DFT results

Q: What does PBEsol give for CuIr₂Pt (P4/mmm)?
A: The lowest q = 0 optical phonon frequency ν_opt (minus sign if imaginary) is 90.19 cm⁻¹, the ab-plane electron-phonon resistivity at room temperature is 7.541 μΩ·cm, the phonon-limited resistivity along the c axis at room temperature is 9.380 μΩ·cm, the electron-phonon coupling strength λ is 0.326 and the mean free path of electrons at room temperature is 7.785 nm.

Task: estimate the HSEsol result for ZnCdSe2 (P4/mmm).
Answer: lowest q = 0 optical phonon frequency ν_opt (minus sign if imaginary) -71.08 cm⁻¹

Task: estimate the PBEsol result for Al₂As₅Ga₄Sb (P3m1).
Answer: lowest q = 0 optical phonon frequency ν_opt (minus sign if imaginary) 34.73 cm⁻¹, mean phonon thermal conductivity κ_ph at a temperature of 300 K 20.96 W/m·K, κ_ph(300 K) perpendicular to the c axis 24.16 W/m·K and κ_l,avg (300 K, no isotope scattering) 21.27 W/m·K

Q: What does PBEsol give for Rb2Cs2HgP2 (R-3m)?
A: The lowest q = 0 optical phonon frequency ν_opt (minus sign if imaginary) is 36.43 cm⁻¹.

Q: What does MACE-MPA-0 (machine-learned potential) give for GeHf₂O₈Si (Cmm2)?
A: The lowest q = 0 optical phonon frequency ν_opt (minus sign if imaginary) is 102.0 cm⁻¹.

Q: What does LDA give for VPt3 (Pm-3m)?
A: The lowest q = 0 optical phonon frequency ν_opt (minus sign if imaginary) is 113.6 cm⁻¹.

Task: estimate the r2SCAN result for Cd4Zn3S5Te2 (R3m) (-0.5% biaxial strain in the (0001) plane).
Answer: lowest q = 0 optical phonon frequency ν_opt (minus sign if imaginary) 17.32 cm⁻¹

Q: What does HISS give for CoB (Pnma) (+4.5% shear strain between [001] and [010])?
A: The lowest q = 0 optical phonon frequency ν_opt (minus sign if imaginary) is 184.6 cm⁻¹.

Q: What does MACE-MPA-0 (machine-learned potential) give for Cd2HgSe3 (Cc) (+1.5% biaxial strain in the (001) plane)?
A: The lowest q = 0 optical phonon frequency ν_opt (minus sign if imaginary) is 26.31 cm⁻¹.

Task: estimate the PBEsol result for RbK2ReO4 (I-4) (+0.8% biaxial strain in the (001) plane).
Answer: lowest q = 0 optical phonon frequency ν_opt (minus sign if imaginary) 77.42 cm⁻¹

Q: What does PBEsol give for HgMn₃S₃Te (Pmm2) (remark: not the ground state)?
A: The lowest q = 0 optical phonon frequency ν_opt (minus sign if imaginary) is 25.48 cm⁻¹.

Task: estimate the EAM (force field) result for AgAl₄ (R-3m).
Answer: lowest q = 0 optical phonon frequency ν_opt (minus sign if imaginary) 57.24 cm⁻¹

Task: estimate the r2SCAN result for Ba3PtO4 (I4/mmm) (+0.5% biaxial strain in the (001) plane).
Answer: lowest q = 0 optical phonon frequency ν_opt (minus sign if imaginary) 30.77 cm⁻¹, ⟨ε_∞⟩ 5.007, long-wavelength index of refraction (isotropic average) 2.238 and birefringence (n_e − n_o) -0.208

Q: What does r2SCAN give for Cd3ZnS4 (I-42m)?
A: The lowest q = 0 optical phonon frequency ν_opt (minus sign if imaginary) is 59.04 cm⁻¹.

Task: estimate the PBEsol result for CN₂V₆ (P-31m).
Answer: lowest q = 0 optical phonon frequency ν_opt (minus sign if imaginary) 200.8 cm⁻¹, ab-plane electron-phonon resistivity at room temperature 33.51 μΩ·cm, phonon-limited resistivity along the c axis at room temperature 25.87 μΩ·cm, electron-phonon coupling strength λ 0.392 and mean free path of electrons at room temperature 4.481 nm

Task: estimate the rev-vdW-DF2 result for AgNCO (P21/m).
Answer: lowest q = 0 optical phonon frequency ν_opt (minus sign if imaginary) 41.60 cm⁻¹